| Crystal | Space group | Functional | Remark | Electron effective mass [electron masses] |
|---|---|---|---|---|
| MgSn4Se3Te2 | Cm | GGA-PBE | doubtful: the gap is so narrow that the bands may be inverted | 0.19 |